Relaxed structures from a DFT study of Ba on Hf's site next to N on O's site in HfO2 (P21/c)

They can include metastable forms and reference structures, such as a clean host or a free molecule. Learned potentials proposed many of the starting structures, and made any amorphous part.

A periodic cell (BaHf95NO191, charge +2, net moment 1 μB), relaxed in r2SCAN:
288
Lattice="11.9696 0 -10.4452 -14.469 -5.1817 -5.2226 -8.4842 10.3633 -10.4452" pbc="T T T"
O -6.577 6.444 -23.581
O -4.275 6.929 -22.664
Hf -7.463 2.557 -22.552
Hf -2.521 8.001 -22.413
Ba -9.963 4.722 -22.139
Hf -5.409 5.404 -21.998
O -13.966 4.318 -21.696
O -6.922 1.275 -21.021
O -6.987 6.518 -20.98
O -1.918 6.501 -21.007
O -6.79 3.843 -20.92
O -11.76 3.706 -20.758
O -1.406 9.025 -20.795
O -9.494 6.279 -20.181
O -4.652 0.825 -20.074
O -4.751 5.971 -20.053
O 0.42 6.044 -20.084
Hf -13.161 5.001 -19.826
Hf -2.969 4.951 -19.799
Hf 2.111 10.147 -19.801
Hf -7.85 5.012 -19.607
Hf -5.823 2.301 -19.375
Hf -11.005 2.361 -19.382
Hf -0.793 7.544 -19.38
O -9.269 3.631 -19.276
Hf -5.795 7.596 -19.327
O -4.166 3.439 -19.111
O -14.358 3.468 -19.077
O -4.097 8.625 -19.107
O 0.811 8.696 -19.083
O -2.32 1.247 -18.393
O -7.444 1.284 -18.426
O -2.358 6.414 -18.388
O 2.838 6.357 -18.402
O 3.061 8.887 -18.381
O -12.552 6.456 -18.329
O -7.367 6.465 -18.307
O -6.934 -1.236 -18.18
O -17.161 3.926 -18.16
O -12.028 3.945 -18.17
O -6.878 3.926 -18.158
O -1.85 3.905 -18.173
O -1.84 9.114 -18.159
O -10.179 6.859 -17.552
O -5.124 1.707 -17.503
O -0.01 1.708 -17.469
O -10.204 1.773 -17.498
O -0.054 6.866 -17.485
O -5.084 6.924 -17.444
O 5.076 7.073 -17.36
Hf -3.409 -2.378 -17.205
Hf -13.613 2.834 -17.199
Hf -8.496 2.806 -17.187
Hf -3.395 2.793 -17.189
Hf 1.715 2.792 -17.19
Hf -8.518 8.026 -17.17
Hf -3.36 7.992 -17.165
Hf 1.608 7.969 -17.198
Hf -11.395 0.234 -16.766
Hf -6.297 0.206 -16.754
Hf -1.178 0.217 -16.754
Hf -16.515 5.391 -16.754
Hf -11.399 5.415 -16.765
Hf 3.915 5.386 -16.761
Hf -6.243 5.43 -16.679
Hf -1.199 5.366 -16.747
O -4.574 -0.859 -16.479
O -9.659 -0.828 -16.505
O -14.788 4.332 -16.473
O -9.652 4.329 -16.512
O -4.556 4.308 -16.468
O 0.532 4.293 -16.479
O -4.557 9.497 -16.475
O -19.936 4.282 -16.4
O -2.741 -3.843 -15.806
O -2.755 1.33 -15.785
O 2.345 1.322 -15.774
O -12.963 1.351 -15.787
O -7.861 1.366 -15.802
O 2.342 6.449 -15.806
O -12.979 6.522 -15.754
O -2.741 6.509 -15.769
O -7.849 6.536 -15.75
O -7.362 -1.316 -15.558
O -2.278 -1.34 -15.554
O -17.593 3.842 -15.563
O -2.254 3.833 -15.556
O 2.874 3.837 -15.575
O -12.469 3.864 -15.557
O -7.36 3.86 -15.559
O -7.371 9.043 -15.548
O -2.255 9.026 -15.544
O -10.651 0.886 -14.877
O -5.557 0.875 -14.867
O -0.437 6.036 -14.852
O -10.645 6.079 -14.883
O 4.675 6.055 -14.857
O -0.454 0.836 -14.842
O 4.656 0.852 -14.839
O -15.791 6.022 -14.829
O -5.527 6.062 -14.828
O -0.47 -4.318 -14.736
Hf -8.942 -0.206 -14.583
Hf -3.854 -0.212 -14.565
Hf 1.27 -0.228 -14.575
Hf -19.163 4.979 -14.578
Hf -14.034 4.977 -14.578
Hf -8.941 4.98 -14.587
Hf -3.8 4.965 -14.562
Hf 1.284 4.959 -14.592
Hf 6.385 4.955 -14.596
Hf -3.817 10.149 -14.571
Hf -1.684 -2.757 -14.188
Hf -16.883 2.374 -14.195
Hf -11.837 2.382 -14.153
Hf 3.493 2.376 -14.153
Hf -6.71 -2.787 -14.129
Hf -6.722 2.389 -14.141
Hf -1.603 2.37 -14.142
Hf -11.843 7.565 -14.14
Hf -6.732 7.575 -14.124
Hf -1.588 7.566 -14.134
O -10.107 -1.71 -13.876
O -4.986 -1.722 -13.855
O -15.201 3.438 -13.883
O 0.123 3.435 -13.885
O 5.235 3.445 -13.899
O -10.115 3.469 -13.88
O -4.996 3.46 -13.873
O 0.119 -1.765 -13.795
O -10.124 8.652 -13.849
O -5.013 8.659 -13.84
O -20.432 3.573 -13.683
O -3.142 -3.893 -13.231
O -3.183 1.248 -13.164
O -13.412 1.256 -13.171
O -8.293 1.265 -13.182
O 1.93 1.259 -13.166
O 7.035 1.266 -13.169
O -13.416 6.443 -13.157
O -8.3 6.443 -13.158
O -3.177 6.441 -13.16
O 1.938 6.447 -13.176
O -12.903 -1.258 -12.95
O 2.487 -1.218 -12.953
O -18.014 3.899 -12.983
O -2.681 3.926 -12.954
O 2.429 3.939 -12.958
O -2.651 -1.269 -12.919
O -7.803 -1.249 -12.946
O -12.922 3.926 -12.941
O -7.801 3.936 -12.948
O -7.802 9.119 -12.943
O -16.235 1.72 -12.251
O -11.096 1.721 -12.259
O -5.98 1.726 -12.253
O 9.345 1.728 -12.25
O -5.966 -3.464 -12.242
O -0.881 1.76 -12.24
O 4.242 1.776 -12.24
O -11.103 6.902 -12.248
O -5.989 6.907 -12.23
O -0.866 6.92 -12.232
Hf -9.369 -2.37 -11.965
Hf -14.485 2.791 -11.97
Hf -9.377 2.804 -11.979
Hf -4.254 2.798 -11.98
Hf 0.86 2.815 -11.975
Hf 5.975 2.824 -11.973
Hf -9.389 7.997 -11.975
Hf -4.26 7.983 -11.965
O -0.828 -3.289 -11.876
Hf -4.213 -2.443 -11.928
Hf 1.028 -2.251 -11.935
Hf -7.169 -4.952 -11.528
Hf -17.315 0.131 -11.53
Hf -12.263 0.214 -11.538
Hf -7.15 0.208 -11.54
Hf -2.036 0.234 -11.529
Hf 8.165 0.225 -11.534
Hf 3.107 0.278 -11.523
Hf -12.28 5.399 -11.532
Hf -7.171 5.397 -11.538
Hf -2.031 5.396 -11.545
O -10.549 -0.867 -11.255
O -5.445 -0.886 -11.259
O -0.221 -0.754 -11.287
O 4.8 -0.835 -11.274
O -15.705 4.291 -11.263
O -10.565 4.304 -11.262
O -5.444 4.31 -11.267
O -0.303 4.328 -11.269
O -10.564 9.502 -11.252
O -15.626 -0.894 -11.247
O -8.747 -3.84 -10.552
N -1.135 -3.016 -10.601
O -13.852 1.32 -10.562
O -8.743 1.337 -10.563
O -3.617 1.361 -10.555
O 6.6 1.353 -10.559
O -8.742 6.509 -10.561
O -3.604 6.512 -10.562
O 1.523 1.372 -10.545
O -3.668 -3.778 -10.411
O -3.113 3.848 -10.352
O -8.232 9.024 -10.363
O -13.33 -1.353 -10.33
O -8.24 -1.334 -10.329
O 2.046 -1.31 -10.316
O -3.154 -1.233 -10.32
O -13.379 3.835 -10.336
O -8.243 3.853 -10.336
O 2.016 3.873 -10.344
O -6.447 -4.323 -9.616
O -11.541 0.859 -9.637
O -6.441 0.872 -9.643
O -1.289 0.89 -9.645
O 3.827 0.878 -9.625
O 8.9 0.886 -9.646
O -1.288 6.031 -9.642
O -6.395 6.062 -9.607
Hf -9.813 -0.223 -9.357
Hf -4.735 -0.195 -9.369
Hf 5.55 -0.194 -9.356
Hf -9.836 4.935 -9.362
Hf -4.699 4.912 -9.406
Hf 0.438 4.96 -9.366
Hf -14.883 -0.244 -9.342
Hf 0.421 -0.183 -9.345
Hf -7.661 7.527 -8.971
Hf -12.7 -2.822 -8.911
Hf -7.596 -2.804 -8.915
Hf -2.578 -2.685 -8.891
Hf -12.718 2.36 -8.927
Hf -7.62 2.373 -8.926
Hf -2.472 2.373 -8.925
Hf 2.646 2.394 -8.921
O -5.873 3.436 -8.664
O -16.099 -1.73 -8.65
O -10.993 -1.725 -8.625
O -5.876 -1.723 -8.629
O -0.793 -1.608 -8.553
O -11.006 3.444 -8.643
O -0.749 3.46 -8.645
O -4.027 6.393 -7.99
O -9.172 -3.927 -7.933
O -9.179 1.246 -7.946
O -4.054 1.262 -7.942
O 1.074 1.26 -7.942
O 6.182 1.27 -7.943
O -13.785 -1.262 -7.713
O -8.681 -1.256 -7.715
O 1.57 -1.261 -7.714
O -3.574 -1.248 -7.713
O -8.683 3.89 -7.721
O -3.555 3.915 -7.737
O -11.964 -3.481 -6.996
O -6.88 -3.437 -6.99
O -6.87 1.734 -7.014
O -1.727 1.713 -7.028
O 3.377 1.733 -7.024
Hf -5.142 2.797 -6.759
Hf 0.01 2.781 -6.755
Hf -10.248 -2.38 -6.741
Hf -5.158 -2.376 -6.723
Hf -13.159 -4.973 -6.29
Hf -8.042 0.215 -6.307
Hf -2.924 0.231 -6.299
Hf 2.217 0.218 -6.302
O -6.285 4.368 -6.079
O -11.445 -0.892 -6.004
O -1.233 -0.891 -5.984
O -6.318 -0.848 -6.028
O -9.616 -3.862 -5.315
O -4.503 1.331 -5.334
O 0.627 1.324 -5.333
O -9.121 -1.349 -5.108
O -4.006 -1.33 -5.107
O -3.994 3.827 -5.125
O -2.181 0.879 -4.413
O 2.943 0.866 -4.408
Hf -5.578 -0.211 -4.134
Hf -0.457 -0.209 -4.124
Hf -8.451 -2.811 -3.715
Hf -3.36 2.372 -3.703
O -6.736 -1.751 -3.436
O 0.188 1.26 -2.721
O -4.442 -1.248 -2.5

A periodic cell (BaHf95NO191, charge -1), relaxed in r2SCAN:
288
Lattice="11.9696 0 -10.4452 -14.469 -5.1817 -5.2226 -8.4842 10.3633 -10.4452" pbc="T T T"
O -6.565 6.433 -23.575
O -11.173 3.941 -23.389
O -4.236 6.891 -22.715
Hf -7.645 2.812 -22.395
Hf -2.511 7.991 -22.42
Hf -10.534 5.423 -21.97
Hf -5.428 5.398 -21.965
O -13.905 4.325 -21.736
O -8.802 4.337 -21.708
O -6.991 1.35 -20.989
O -6.991 6.527 -20.991
O -1.881 6.529 -20.981
O -11.599 3.844 -20.778
O -6.498 3.857 -20.767
O -1.388 9.032 -20.767
O -4.685 0.86 -20.063
O -9.79 6.055 -20.086
O -4.677 6.052 -20.079
O 0.431 6.052 -20.065
Hf -13.163 4.94 -19.812
Hf -8.085 4.981 -19.799
Hf -2.957 4.973 -19.8
Hf 2.168 10.151 -19.803
Hf -10.963 2.372 -19.356
Hf -5.851 2.383 -19.364
Hf -5.86 7.563 -19.368
Hf -0.739 7.567 -19.361
O -14.34 3.433 -19.087
O -9.235 3.447 -19.094
O -4.122 3.453 -19.095
O -4.124 8.633 -19.102
O 0.994 8.629 -19.102
O -7.415 1.256 -18.391
O -2.312 1.26 -18.387
O -12.401 6.276 -18.432
O -7.414 6.436 -18.387
O -2.314 6.441 -18.383
O 2.792 6.458 -18.386
O -6.925 -1.249 -18.176
O -6.927 3.926 -18.165
O -1.822 3.939 -18.161
O -17.202 3.954 -18.151
O -1.82 9.106 -18.171
O -12.016 3.845 -18.137
O -10.216 1.71 -17.463
O -5.117 1.745 -17.453
O -0.01 1.748 -17.458
O -10.196 6.906 -17.461
O -5.105 6.907 -17.472
O -0.008 6.923 -17.451
O 5.094 6.928 -17.447
Hf -3.383 -2.372 -17.197
Hf -13.572 2.775 -17.18
Hf -8.485 2.791 -17.196
Hf -3.384 2.807 -17.187
Hf 1.72 2.828 -17.198
Hf -8.507 7.994 -17.193
Hf -3.385 7.974 -17.206
Hf 1.734 7.988 -17.196
Hf -11.393 0.201 -16.755
Hf -6.278 0.212 -16.766
Hf -1.15 0.21 -16.757
Hf -6.278 5.396 -16.759
Hf -11.333 5.381 -16.746
Hf -1.178 5.405 -16.748
Hf 3.94 5.404 -16.747
O -9.662 -0.857 -16.493
O -4.547 -0.845 -16.498
O -19.902 4.316 -16.47
O -9.637 4.291 -16.468
O -4.544 4.332 -16.487
O 0.544 4.341 -16.476
O -14.675 4.419 -16.517
Hf -16.534 5.135 -16.514
O -4.575 9.481 -16.49
O -2.745 -3.841 -15.786
O -12.976 1.289 -15.775
O -7.853 1.327 -15.784
O -2.737 1.334 -15.779
O 2.325 1.366 -15.768
O -7.829 6.517 -15.782
O -2.745 6.522 -15.773
O 2.359 6.523 -15.767
O -7.353 -1.341 -15.581
O -2.243 -1.333 -15.568
O -7.327 3.837 -15.561
O -2.246 3.846 -15.553
O 2.859 3.863 -15.557
O -12.765 6.317 -15.565
O -7.361 9.035 -15.56
O -2.25 9.021 -15.56
O -17.665 3.765 -15.493
O -12.456 3.76 -15.536
O -10.653 0.846 -14.855
O -15.655 6.123 -14.919
O -10.504 6.108 -14.855
O -0.471 -4.338 -14.829
O -5.553 0.848 -14.844
O -0.439 0.844 -14.843
O 4.605 0.876 -14.772
O -5.541 6.044 -14.848
O -0.452 6.039 -14.823
O 4.672 6.036 -14.84
Hf -8.917 -0.217 -14.6
Hf -3.82 -0.216 -14.587
Hf 1.297 -0.218 -14.591
Hf -8.906 4.957 -14.571
Hf -3.819 4.969 -14.58
Hf 1.284 4.965 -14.577
Hf 6.4 4.966 -14.577
Hf -3.848 10.088 -14.634
Hf -13.942 4.949 -14.519
Hf -19.22 4.976 -14.535
Hf -6.719 -2.805 -14.167
Hf -6.744 7.553 -14.158
Hf -1.619 -2.793 -14.147
Hf -16.956 2.325 -14.094
Hf -11.817 2.333 -14.134
Hf -6.708 2.38 -14.149
Hf -1.61 2.368 -14.145
Hf 3.481 2.393 -14.129
Hf -11.795 7.569 -14.13
Hf -1.602 7.564 -14.127
O -4.975 -1.758 -13.914
O -10.13 -1.728 -13.907
O 0.128 -1.74 -13.882
O -20.353 3.433 -13.853
O -10.111 3.45 -13.867
O -4.978 3.449 -13.882
O 0.118 3.441 -13.878
O -15.244 3.459 -13.891
O 5.227 3.455 -13.876
O -5.005 8.618 -13.884
O -10.072 8.648 -13.849
O -3.185 -3.913 -13.173
O -13.422 1.25 -13.168
O 1.915 1.25 -13.156
O -8.29 1.262 -13.182
O -3.19 1.261 -13.169
O 7.053 1.268 -13.17
O -8.274 6.437 -13.153
O -3.179 6.444 -13.161
O 1.924 6.422 -13.155
O -13.403 6.433 -13.106
O 2.438 -1.265 -12.962
O -7.803 -1.246 -12.993
O -2.68 -1.246 -12.97
O -12.94 -1.27 -12.95
O -18.04 3.924 -12.923
O -12.903 3.916 -12.925
O -7.794 3.924 -12.939
O -2.68 3.934 -12.943
O 2.411 3.929 -12.938
O -7.772 9.119 -12.941
O -6.013 -3.411 -12.228
O -0.876 -3.437 -12.244
O -16.217 1.728 -12.22
O -11.102 1.717 -12.234
O -0.886 1.739 -12.239
O 9.36 1.734 -12.237
O -5.998 1.784 -12.239
O 4.219 1.762 -12.211
O -11.076 6.914 -12.224
O -5.993 6.907 -12.245
O -0.899 6.964 -12.192
Hf -9.411 -2.35 -12.038
Hf -4.264 -2.357 -11.98
Hf 0.847 -2.369 -11.968
Hf -14.494 2.813 -11.963
Hf -9.383 2.815 -11.972
Hf -4.253 2.815 -11.964
Hf 0.84 2.801 -11.967
Hf 5.972 2.803 -11.983
Hf -9.352 8.004 -11.961
Hf -4.304 7.958 -11.969
Hf -7.14 -4.973 -11.569
Hf -7.147 0.246 -11.562
Hf -17.402 0.204 -11.513
Hf -12.307 0.208 -11.534
Hf -2.061 0.215 -11.534
Hf 3.064 0.222 -11.541
Hf 8.186 0.212 -11.537
Hf -12.266 5.416 -11.509
Hf -7.165 5.393 -11.524
Hf -2.051 5.396 -11.523
O -5.394 -0.771 -11.372
O -15.671 -0.861 -11.259
O -10.611 -0.878 -11.272
O 4.79 -0.857 -11.284
O -0.322 -0.849 -11.275
O -15.664 4.322 -11.259
O -5.426 4.337 -11.268
O -0.323 4.328 -11.264
O -10.536 9.509 -11.257
O -10.552 4.32 -11.25
O -8.728 -3.85 -10.664
O -3.633 -3.84 -10.573
O -13.871 1.35 -10.557
O -3.623 1.341 -10.554
O 1.482 1.332 -10.556
O 6.611 1.334 -10.576
O -8.747 1.361 -10.575
O -3.623 6.498 -10.551
O -8.316 -1.267 -10.458
O -8.733 6.52 -10.548
O -3.127 -1.341 -10.385
O -13.365 -1.331 -10.329
O 1.987 -1.332 -10.345
O -3.124 3.843 -10.331
O 1.983 3.833 -10.336
O -13.359 3.857 -10.33
O -8.24 3.866 -10.336
O -8.229 9.031 -10.332
O -6.424 -4.347 -9.637
O -1.321 0.85 -9.634
O 8.911 0.842 -9.617
O -11.568 0.883 -9.638
O -6.446 0.872 -9.639
O 3.793 0.852 -9.639
O -6.423 6.048 -9.625
O -1.321 6.018 -9.605
Hf -14.923 -0.214 -9.352
Hf -9.834 -0.164 -9.374
Hf -4.696 -0.233 -9.362
Hf 0.397 -0.228 -9.362
Hf 5.525 -0.214 -9.373
Hf 0.41 4.943 -9.351
Hf -9.811 4.976 -9.35
Hf -4.698 4.961 -9.356
Hf -7.604 -2.734 -9.2
O -5.934 -1.745 -8.959
Hf -12.672 -2.787 -8.906
Hf -2.528 -2.791 -8.893
Hf -2.504 2.349 -8.904
Hf -12.721 2.39 -8.916
Hf -7.598 2.396 -8.935
Hf 2.607 2.359 -8.937
Hf -7.604 7.558 -8.916
O -0.739 -1.75 -8.658
O -0.772 3.43 -8.652
O -5.866 3.46 -8.665
O -16.087 -1.725 -8.648
O -10.993 -1.678 -8.631
O -11.009 3.483 -8.643
O -9.311 -3.793 -8.109
O -9.21 1.342 -7.976
O 6.179 1.255 -7.992
O 1.04 1.246 -7.949
O -4.111 1.271 -7.938
O -4.065 6.427 -7.924
O -3.505 -1.212 -7.824
O -8.679 -1.119 -7.808
O 1.565 -1.254 -7.728
O -13.776 -1.248 -7.721
O -3.561 3.928 -7.72
O -8.691 3.973 -7.731
N -8.038 -3.597 -7.332
O 3.362 1.712 -7.051
O -11.924 -3.445 -7.009
O -1.775 1.7 -7.017
O -6.938 1.871 -6.999
Hf -10.138 -2.358 -6.748
Hf -5.137 2.81 -6.745
Hf -0.062 2.784 -6.745
Ba -5.624 -2.713 -6.613
Hf -13.123 -4.944 -6.322
Hf -2.992 0.131 -6.317
Hf 2.179 0.222 -6.322
Hf -8.043 0.295 -6.317
O -6.287 -0.514 -6.052
O -11.381 -0.858 -6.042
O -1.195 -0.862 -6.037
O -6.287 4.362 -6.045
O 0.641 1.338 -5.338
O -4.477 1.381 -5.319
O -9.647 -3.916 -5.243
O -9.07 -1.345 -5.129
O -3.991 3.866 -5.108
O -3.944 -1.278 -4.991
O -2.157 0.879 -4.407
O 2.966 0.878 -4.426
Hf -5.585 -0.178 -4.149
Hf -0.458 -0.196 -4.144
Hf -8.477 -2.811 -3.691
Hf -3.339 2.369 -3.711
O -6.722 -1.752 -3.474
O 0.215 1.271 -2.723
O -4.437 -1.264 -2.453
